According to r2SCAN ΔSCF, an As_{Ge}-In_{Ge} pair in Ge (germanium) (at the measured lattice, charge 0, atom: As with 3 Ge at 2.46 Å and 1 In at 2.62 Å, part of the defect) (remark: such values missed their lab check; one k-point can split like atoms by about 0.3 eV) has a ΔE_B(As 3d) relative to As_Ge (q = +1) of -0.56 eV, an As 3d BE shift due to initial-state effects, relative to the As-on-Ge defect at q = +1 of -0.62 eV and an As 3d XPS shift due to final-state effects (referenced to arsenic substituting for germanium in the +1 charge state) of 0.06 eV.

According to ωB97M-V//ωB97X-D3(BJ), gaseous Zr(NHMe)(NMe2)2 (name: bis(dimethylamido)(methylamido)zirconium) (remark: not checked against measurements) has an adiabatic ionisation energy of 5.23 eV.

According to LC-ωPBE-D3(BJ)/SMD//B3LYP-D4, OH⁻ attack on the Si-C bond of SiF₃-CH=CH₂ in water, a cluster model of pristine or plasma-treated low-k dielectric (microsolvated by 3 extra waters, 1 mol/L etchant, associative route) (remark: this method missed its lab check; no saddle was found, so a constrained structure stands in for it; in ωB97M-V/SMD it lies below a neighboring minimum, so is no barrier from that side) has a relative Gibbs energy of TS1 (Si-O bond forming and H transfer, 25 °C, separated reactants taken as zero) of 35.9 kJ/mol.

At the level of a mean-field microkinetic model on rev-vdW-DF2 (worse than guessing on published processes), thermal ALD of NiAl on Al/Ni-terminated NiAl(110) from Ni(dmap)2, then AlI3, then H2 (doses: 10 Pa for 2 s then 100 Pa for 10 s then 100 Pa for 10 s, with 5 s purges, dmap: 1-dimethylamino-2-propoxide) (remark: this model missed its lab check; growth from the precursor alone may be false; the model has no sink for the precursor's carbon, so any that stays limits growth; saturation is unsure, as dense layers rebuild the surface; by-products leave only because the model's crowding weakens their binding; self-limited growth, with solid Al2O3 favoured; the amount may depend on the film's assumed reach; growth that counts as self-limited may still rise with the dose) shows a net growth per cycle (GPC) of Al at 400 °C of 8.6 atoms/nm² and a net growth per cycle (GPC) of Ni at 400 °C of 12 atoms/nm².

At the r2SCAN level, V_O near the m-ZrO₂(001)/a-SiO₂ interface (0.8 Å into the monoclinic ZrO2 from interface 2, at a site bonded to 2 Zr, Fermi level at the VBM of monoclinic ZrO2, against O2 molecules) (remark: one site in one model; not checked against measurements) shows a formation energy of the +2 charge state of -0.05 eV, a formation energy of the +1 charge state of 2.92 eV, a formation energy of the 0 charge state of 6.59 eV and a formation energy of the -1 charge state of 10.83 eV.

At the HISS level, a P_{Al} center in AlN (aluminum nitride) (total magnetization (μB): 1 for q = +1, 0 for q = 0, metastable minimum for q = 0) (remark: one charge is never the lowest (negative U); one vibration describes it poorly; such barriers missed their lab check, and real ones can be far lower) shows a classical barrier for electron capture at charge state +1 (configuration-coordinate diagram) of 0.00 eV, an activation barrier for capture of an electron at charge +1, Marcus model of 0.01 eV and a Marcus activation energy for hole capture by the defect in charge state 0 of 0.28 eV.

At the r2SCAN level, a Zn atom (bonded to 4 O and 1 H; to 4 O without the defect; 1.99 Å from the defect) at interstitial H (charge -1; as H on metal; nearest metals Zn at 1.6 Å, Zn at 2.0 Å, Zn at 3.2 Å, Ga at 3.2 Å and Zn at 3.5 Å) in amorphous Ga-Zn-O with Ga:Zn = 1:1 (remark: not checked against measurements; a learned potential made the glass; usually not the lowest form at this charge; without the cell's charged background, about 0.2 eV higher per unit of positive charge; with the core hole its sign may differ) shows an initial-state Zn 1s core-level binding energy shift relative to the Zn average in the defect-free film of -0.24 eV and a ΔE_B(Zn 1s, initial state) with respect to the same site in the defect-free cell of 0.08 eV.

According to HSE06 on r2SCAN geometries, an extra Ni atom in amorphous SiO2 of ordinary density, built by bond switching (charge -1, Fermi level at mid-gap, mean over cells' lowest sites) (remark: not checked against measurements; the glass is a bond-switching model) has an E_sol (ref. free Ni atom) of 1.02 eV.

At the ωB97M-V//r2SCAN+rVV10 level, SiH₂Cl₂ on clean GaP(110) (coverage 0.80 per nm², reacted: split into SiH2Cl (on P) and Cl (on Ga), 1 Si-Cl bond opened) (remark: the same calculation in r2SCAN+rVV10 missed its lab check; other products may be lower) shows an adsorption energy with surface reaction, referenced to the gas-phase molecule (exothermic negative) of -1.39 eV.

According to HSE06, C on Ga's site with added H near the interface of Si3N4 on the polar faces of GaN (5.7 Å into the GaN from its (0001) gallium-face interface with Si₃N₄ (interface 1)) (remark: one site in one model; a metastable level; the passivant doesn't stay bonded at the defect; this method missed its lab check) has a thermodynamic charge transition level ε(+2/+1) referenced to the GaN valence band maximum of 2.41 eV and a thermodynamic charge transition level ε(+1/0) referenced to the GaN valence band maximum of 2.12 eV.

According to HSE06-D3(BJ)//r2SCAN+rVV10 with a ωB97M-V cluster correction, the etch step (*N)2(*NH)SiH + HCl(g) → (*N)2(*NH)SiCl + H2(g) (HCl replacing H) on β-Si3N4(0001) with 6.0 Si-H and 6.0 NH per nm² (1.50 nm² cell) (remark: r2SCAN+rVV10 missed its lab check on barriers) has an activation energy from the adsorbed state of 1.57 eV, a barrier height relative to the separated reactants of 1.29 eV and an energy barrier for the back reaction from the adsorbed product complex of 2.34 eV.

At the r2SCAN+rVV10 level, the band of the torsion of OH bonded to Si (mixed with the bend of OH bonded to Hf and Zr; one mode per cell) at the reacting site after the step Zr-O-H* + HfCl4 → Zr-O-HfCl3* + HCl (earlier: ZrCl4 binds at O-H and loses Cl as HCl, then H2O replaces the grafted group's Cl with OH, releasing HCl (three times)) on α-cristobalite SiO₂(101) with a single-silanol density of 4.9 nm⁻² (cell area 1.6 nm²) (remark: not checked against measurements; the product may have lower forms; less sure, as it couples to atoms that were held) shows an IR intensity per cell with the field normal to the surface of 2.3 km/mol.

At the harmonic transition-state theory on optB88-vdW//rev-vdW-DF2 level, H transfer to the surface (Si₃H₈* → SiH₃SiH₂SiH₂* + H*) on the Si-terminated NbSi₂(101̄2) slab with a preadsorbed Cl layer of 9.1 atoms nm⁻² (surface cell area 1.53 nm²) (remark: the same calculation in rev-vdW-DF2 missed its lab check on clean surfaces' barriers; the layer has a lower arrangement that the search missed; the surface itself rearranges; the layer rearranges into a higher form than its reference, and a lower one may exist; the search may have missed a lower arrangement of the layer; may include a further rebuilding of the surface; the barrier may be far too high, as the top wasn't joined to the reactant; getting through the layer probably has a higher barrier; no saddle, as the path falls straight to the products; further bonds break past the saddle) shows a log10 of the reactive sticking coefficient at 300 °C, neglecting site blocking by the layer of -9.7.

At the r2SCAN level, a Zn atom (bonded to 4 O; 2.81 Å from the defect) at an O vacancy holding two H (charge 0; as two H on metals; the missing O was bonded to 3 Ga; nearest metals Ga at 1.7 Å, Ga at 1.9 Å, Ga at 2.1 Å, Zn at 2.9 Å and Ga at 3.0 Å) in amorphous Ga-Zn oxide (Ga:Zn = 5:1) (remark: such values missed their lab check; a learned potential made the glass) shows a ⁶⁷Zn quadrupolar coupling constant C_Q of -17.7 MHz and a η (EFG) of 0.70.

According to r2SCAN, a Si vacancy with added 3 H near the interface of pseudomorphic Si0.75Ge0.25 on Si(001) (in the silicon, 3.4 Å away from interface 1) (remark: one site in one model; a nearby site is lower; a lower state of another sort isn't counted; not checked against measurements) has a total energy gain from adding 3 free H atoms, charge state 0 throughout of 9.18 eV and an energy released on binding 3 free H atoms, E_F = E_VBM of Si₀.₇₅Ge₀.₂₅ of 9.18 eV.

At the DD-PBE0 on r2SCAN geometries level, Rh_i in amorphous GeSe (lowest-energy site per supercell, averaged over supercells) (remark: not checked against measurements; a learned potential made the glass; charge or spin leaves the guest in some cells) shows an acceptor level (0/1-) above E_v of 0.70 eV.

At the HSE06 on r2SCAN geometries level, an O atom (bonded to 1 In and 2 Ga; 2.87 Å from the defect) at an O vacancy holding one H (charge +1; as H on metal; the missing O was bonded to 1 In, 2 Ga and 1 Zn; nearest metals Ga at 1.8 Å, Zn at 2.1 Å, Ga at 2.3 Å, In at 2.4 Å and Ga at 3.5 Å) in amorphous indium gallium zinc oxide with an atomic ratio of In:Ga:Zn = 1:4:1 (remark: such values missed their lab check; a learned potential made the glass) shows a ¹⁷O QCC (C_Q) of 5.96 MHz.

At the HSE06 (relaxed in HSE06) + transition-state theory with r2SCAN prefactors level, interstitial H in amorphous In2O3 (in cells of 150 atoms) (number of atoms: 150, sample index: 4) (remark: a learned potential made the glass; the activation energy is too high, to judge by measurements on In-Ga-Zn oxides) shows an activation energy of diffusion for the defect in the +1 charge state, 100–400 °C of 1.19 eV and a base-10 logarithm of the diffusivity prefactor D_0 in cm²/s in the +1 charge state, 100–400 °C of -1.2.

At the r2SCAN on r2SCAN+rVV10 geometries level, a surface Hf atom (bonded to 5 O and N, and to O of the adsorbate; 1.3 Å below the adsorbate-free surface's top heavy atom) beside reacted W(CO)6 (turned into C6H2NO6W (with NH2 from the slab, on Hf)) on aminated monoclinic HfO₂(001) slab with 3.8 NH₂ and 3.8 OH per nm², both in bridge sites (adsorption density 0.95 nm⁻²) (remark: the surface is metastable, as it has a lower form; other products may be lower) shows a ground-state partial charge on Hf from Bader analysis of 2.61 e and a Bader atomic charge q(Hf) in the core-hole final state, hole charge counted of 2.74 e.

At the r2SCAN+rVV10 level, perovskite-type SrHfO₃ incorporating 1 In on the Hf sublattice and 1 H in the interstices per 8 formula units (most favorable arrangement found, cell and ions relaxed, space group P1, referred to pseudo-cubic axes a ≤ b ≤ c) (remark: not checked against measurements) shows a unit cell parameter a of 4.074 Å, a unit-cell edge length b of 4.089 Å, a lattice parameter c of 4.101 Å, a volume per formula unit of 68.32 Å^3, an average cation–anion–cation bond angle between linked octahedra of 156.3 degrees and a maximum deviation of the cell angles from 90° of 0.5 degrees.

At the PBEsol level, polar orthorhombic (Pca21) HfO2 with Sc on 6.25% of the cation sites and P on 6.25% of the cation sites (stress-free, one quasi-random Hf28Sc2P2O64 cell, single domain, axis 1 the long one and 3 along the polarization as counted from fluorite) (remark: not checked against measurements; uncertain, as one strain is very soft) shows a 33 component of the piezoelectric strain tensor d of -1.9 pm/V, a 31 component of the piezoelectric strain tensor d of -3.6 pm/V, a 32 component of the piezoelectric strain tensor d of -3.5 pm/V, a 15 component of the piezoelectric strain tensor d of -6.6 pm/V and a 24 component of the piezoelectric strain tensor d of 12.4 pm/V.

At the PBE0-D3(BJ)//ωB97X-D3(BJ) level, the gas-phase ion-pair formation e⁻ + WO2(NMe2)2 → WO2(NMe2)⁻ + NMe2⁺ (rearranged) + e⁻ (remark: not checked against measurements) shows a reaction threshold energy from thermochemistry at 0 K of 8.04 eV.

At the RPBE//rev-vdW-DF2 level, the reaction Co(Me-amd)2* → Co(Me-amd)* + Me-amd* on Co/Si-terminated CoSi(100) precovered with 14.1 Si per nm² (1.56 nm² cell, Me-amd: N,N'-dimethylacetamidinate) (remark: the surface itself rearranges; the barrier may be far too high, as the path may not begin at the reactant's lowest pose; the saddle is mainly another motion than the bond's breaking; DFT didn't follow the whole path) shows an activation energy from the adsorbed reactant of 2.02 eV.

At the r2SCAN with half a core hole level, an O atom (neighbours Ga at 1.86 Å (which has 5 O), In at 2.09 Å (5 O), In at 2.10 Å (5 O)) in amorphous In-Ga-O with In:Ga = 1:2 (undefected host, quenched structure no. 3, broadening width 1 eV, energies corrected to reproduce the experimental peak in ZnO) (remark: not checked against measurements; a learned potential made the glass) shows an O K-edge absorption cross section at the 1st of 4 peaks of 0.63 Mb, a peak absorption cross section at the oxygen K edge (2nd peak out of 4) of 1.12 Mb, an oxygen K-edge X-ray absorption cross section at peak 3 of 4 of 0.93 Mb and an O K-edge XAS peak cross-section (peak 4 of 4) of 0.44 Mb.

At the DD-r2SCAN level, N on Te's site next to a vacancy of Te in ZnTe (space group F-43m) (in its lowest form at each charge) (remark: not checked against measurements) shows a min eig(P_ij), elastic dipole tensor, q = +1, E_F − E_VBM = 0 (positive for expansion) of -9.0 eV, an intermediate principal component of the defect elastic dipole in charge state +1, Fermi energy at the valence-band maximum, positive for a defect that expands the host of -8.3 eV and a most positive principal value of the elastic dipole tensor for charge state +1, Fermi level pinned at the VBM (positive for an expansive defect) of -4.0 eV.

According to r2SCAN, Hf migration by the vacancy mechanism in TiSi (space group Pnma) (on Ti's site, paired with a vacancy of Ti, axes b < c < a) (remark: not checked against measurements) has a vacancy–solute binding energy, positive for attraction of 0.04 eV.

At the HSE06 on r2SCAN geometries level, a Zn atom (bonded to 4 O; 3.84 Å from the defect) (the lower in coupling of 2 such) at interstitial H (charge -1; as a hydroxyl; nearest metals Zn at 2.0 Å, Zn at 2.3 Å, Zn at 2.5 Å, Zn at 2.5 Å and Zn at 2.8 Å) in amorphous In-Zn-O with In:Zn = 1:5 (remark: such values missed their lab check; a learned potential made the glass; it may ionize in a larger cell; metals trap two of the electrons, and in HSE06 such forms are almost never as stable as charge +1) shows a ⁶⁷Zn quadrupolar coupling constant C_Q of 14.0 MHz.

According to r2SCAN+rVV10 on rescaled rev-vdW-DF2 geometries, the Zr_Ti defect 5.1 Å beneath the Si/Ti-terminated (0001) surface of Ti₅Si₃ (remark: the same calculation in rev-vdW-DF2 missed its lab check on pure metals; the slab may have a lower magnetic state) has a formation energy of substitutional Zr on the Ti site (referenced to the elemental solids) of -0.10 eV.

According to r2SCAN, bulk AlAs (F-43m) in which 3.12% of the arsenic sites are occupied by carbon (impurity density 6.8×10²⁰ cm⁻³) (periodic dopants in the neutral charge state, lattice vectors of the r2SCAN-relaxed undoped host, spin-orbit effects omitted) (remark: not checked against measurements) has an E_V − E_F of 0.129 eV and an E_C − E_F of 1.905 eV.

At the r2SCAN + T-matrix level, a Cᵢ center in Si (silicon) (+1 charge state with 1 unpaired e⁻) (remark: not checked against measurements; leaves out scattering by the defect's spin or reorientation) shows a lowest phonon resonance frequency (sharp or broad resonance) in the scattering phase shifts of 2.7 THz.

At the RPBE on rescaled r2SCAN geometries level, the O-P pair (interstitial O and P on Ru's site) in Ru (space group P63/mmc) (96-site supercell, 1.67 Å apart, sharing no host neighbours, O beside 4 Ru) (remark: not checked against measurements) shows a pair binding energy (positive when binding is favorable) of 1.233 eV.

According to r2SCAN, Ge migration by the vacancy mechanism in IrSi (space group Pnma) (on Si's site, paired with a vacancy of Si, axes b < a < c) (remark: this method missed its lab check) has an extrinsic diffusion activation energy (fixed vacancy concentration) of 1.23 eV.